First-principles data

According to RPBE//rev-vdW-DF2, CH3CH2OH* → CH3CH2O* + H* on Ru(0001) precovered with 1.3 dmpd nm⁻² (1.59 nm² cell, dmpd: 2,4-dimethylpentadienyl) (remark: the clean surface's cell may differ in width) has a change in transition-state energy from the clean surface, with both energies relative to the gas of 0.04 eV.
At the r²SCAN+rVV10 level, the etch step CH3F(g) → CH3 (on 1 O) + F (on 2 Sr), with the surface's Ti-O parted (CH3F breaking its C-F bond) on bare tetragonal SrTiO3(001), SrO-ended (1.21 nm² cell) shows a transition-state Bader charge of the reacting Sr atom of 1.63 e, a transition-state Bader charge of the reacting O atom of -1.23 e, a transition-state Bader charge of the reacting C atom of 0.25 e and a transition-state Bader charge of the reacting F atom of -0.69 e.
At the optB86b-vdW level, an AbbA CbbC Ga2SSe homobilayer of GaSe-type layers, sequence S-Ga-Ga-Se / Se-Ga-Ga-S from the bottom up (site order: bottom to top, uppercase = anion) (remark: not checked against measurements; sensitive to the choice of valence shells) shows a ΔE w.r.t. AbbA BaaB stacking of 2.29 meV per unit cell and an interlayer separation measured between the facing planes of atoms of 3.243 Å.
At the r²SCAN+rVV10 level, the reaction Al-O + H2 → Al-H + H-O of one molecule with one Al-O bond in amorphous Al2SiO5 (at one 1.87 Å bond picked as typical, with the attacked Al bonded to 5 O, and the leaving O to 4 Al at angles of 84°, 123° and 138° to the bond, with the molecule beside it, before it reacts) (remark: a learned potential made the glass) shows a d(Al–O) between the attacked and leaving atoms of 1.88 Å, an Al–H distance (attacked atom to the molecule's attacking atom) of 3.18 Å, a distance between the molecule's attacking and transferred hydrogen atoms of 0.75 Å and an O···H distance (leaving atom to transferred atom) of 2.63 Å.
At the HSE06 ΔSCF on r²SCAN geometries level, an In atom (neighbours O at 2.12, 2.13, 2.16 and 2.27 Å; H at 1.77 Å; nearest metal Ga at 3.17 Å; 1.77 Å from the defect) at an O vacancy holding two H (charge 0; as two H on metals; the missing O was bonded to 1 In, 1 Ga and 1 Zn; nearest metals Ga at 1.7 Å, Zn at 2.1 Å, In at 2.3 Å, Ga at 3.3 Å and Ga at 3.7 Å) in non-crystalline In–Ga–Zn oxide with [In]:[Ga]:[Zn] = 1:4:1 (remark: not checked against measurements; a learned potential made the glass) shows an In 3d core-level binding energy shift relative to the In average in the defect-free film of 0.03 eV.
At the r²SCAN ΔSCF on r²SCAN+rVV10 geometries level, a C atom (in C2H5; bonded to 2 H and C, and to Ge of the surface) of reacted ZnEt2 (split into C2H6OZn (with OH from the slab, on O) and C2H5 (on Ge)) on OH/H-terminated Ge(100)-(2×1) (one of each per dimer, all OH on the same side of the dimer row) (at a coverage of 0.78/nm²) (remark: its lab check passed, but had no case like this; other products may be lower) shows an EB(C 1s) (adsorbate-free surface E_vac = 0, calibrated to one experimental line) of 288.69 eV.
At the dielectric-dependent r²SCAN hybrid on r²SCAN geometries level, S substituting for Sb at the Al core of a 30° Shockley partial in AlSb (space group No. 216) (Burgers vector 1/6⟨112⟩, line along ⟨110⟩, glide plane (111), core structure: glide set, with its core atoms paired along the line, one defect per 17.5 Å of line) (remark: the same calculation in r2SCAN missed its lab check in Si; includes the potential of a charged line, which depends on the cell) shows a binding energy to the dislocation in charge state +1 (positive = attractive) of 0.62 eV.
At the r²SCAN+rVV10 level, the reaction Hf-O + H2 → Hf-H + H-O of one molecule with one Hf-O bond in glassy La2Hf2O7 (at one 1.98 Å bond picked for a low transition state, with the attacked Hf bonded to 6 O, and the leaving O to 1 Hf and 2 La at angles of 106° and 128° to the bond, with the molecule beside it, before it reacts) (remark: a learned potential made the glass) shows a d(Hf–O) between the attacked and leaving atoms of 1.97 Å, a Hf–H distance (attacked atom to the molecule's attacking atom) of 3.91 Å, a distance between the molecule's attacking and transferred hydrogen atoms of 0.76 Å and an O···H distance (leaving atom to transferred atom) of 2.53 Å.
At the HSE06 on r²SCAN geometries level, Zn2SnO4 (P4122) with Ce on 6.25% of the Zn sites (1.5×10²¹ cm⁻³) (periodic array of neutral dopants, site beside 4 O, at the undoped r2SCAN lattice, site symmetry 2, no spin-orbit coupling) (remark: not checked against measurements) shows an rms electron–defect scattering matrix element of the dopant multiplied by supercell volume Ω, for q = 0.81 Å⁻¹ at 1.69 eV from the conduction band edge of 2 eV Å³.
At the TASK level, extra O atom at an interstitial site near the amorphous Al2O3/amorphous In3GaZn2O8 interface (z = 5.6 Å into a-Al2O3 (z = 0 at interface 1), bonding neighbors: q = 0, 1 Al + 1 O, and q = -2, 3 Al) (remark: one site in one model; a metastable level in HSE06; the defect moves or rebonds away from this site; its depth differs with its charge; the same calculation in HSE06 missed its lab check) shows a defect level (0/-1) above EV of a-In3GaZn2O8 of 0.86 eV and a defect level (-1/-2) above EV of a-In3GaZn2O8 of 0.90 eV.
At the HSE level, a substitutional selenium impurity in C (space group No. 227) (charge +1, spin 1/2, about Cs symmetry, nucleus: C with 3 C at 1.50 to 1.53 Å and 1 Se at 1.79 Å, 1.79 Å from the atom with the most spin) shows a ¹³C hyperfine A-tensor eigenvalue closest to zero of 55.4 MHz, a ¹³C hyperfine principal value A2 (intermediate in magnitude) of 56.9 MHz, a largest-magnitude principal component of the carbon-13 HFC tensor of 92.0 MHz and a core contribution to A_iso(¹³C) of -12.9 MHz.
At the GGA-PBEsol level, Co (space group No. 194) (uniaxial tension along [0001] superimposed on a constant hydrostatic pressure of 8 GPa, other stress components relaxed, stress and strain relative to the hydrostatic state) shows an effective elastic modulus of the slowest sound wave at tensile strain ε = 7.5% of 66.6 GPa and an effective elastic modulus of the slowest sound wave at tensile strain ε = 10% of 50.6 GPa.
According to r²SCAN+rVV10 on r²SCAN geometries, an excess Ir atom in non-crystalline CaMgSi2O6 (for q = 0, averaged over cells with only the lowest-energy site of each counted) (remark: not checked against measurements; a learned potential made the glass) has a dissolution energy relative to bulk Ir of 3.78 eV and a solution energy with a gas-phase Ir atom as reference of -3.80 eV.
According to B2GP-PLYP-D3(BJ)//ωB97X-D3(BJ), the gas-phase dissociative ionization e⁻ + Co(CO)(NO)(thf) → Co(NO)(thf)⁺ + CO + 2 e⁻ (thf: tetrahydrofuran) (remark: not checked against measurements; a ground state's spin is unsure) has a thermodynamic threshold energy at 0 K of 7.25 eV.
According to HSE, a pair made of a carbon atom occupying a nitrogen lattice site and a magnesium atom occupying a silicon lattice site in β-Si3N4 (charge 0, spin 1/2, on the N site with 3 Si at a mean 1.73 Å, about C1 symmetry, nucleus: Si with 4 N at 1.71 to 1.89 Å, 2.68 Å from the atom with the most spin) has a Voronoi spin population of the atom of 0.010 electrons, a spin-up minus spin-down s occupation in the atom's PAW sphere of 0.002 electrons, a spin-up minus spin-down p occupation in the atom's PAW sphere of 0.005 electrons and a d-orbital spin population in the atom's PAW sphere of 0.001 electrons.
At the HSE06 ΔSCF on r²SCAN+rVV10 geometries level, a surface Al atom (bonded to F and 2 O, and to C of the adsorbate; 1.0 Å below the adsorbate-free surface's top heavy atom) beside intact adsorbed MgCp2 on am-Al2O3 with a surface F concentration of 7.2 at./nm² (at a coverage of 0.90/nm²) (remark: its lab check passed, but had no case like this; one small patch, and a learned potential made the glass; the surface is metastable, as it has a lower form; partly dissociated, with a bond stretched by over 18%; a bond of the surface opens) shows a ΔBE(Al 2p3/2) vs. the substrate peak of -0.21 eV.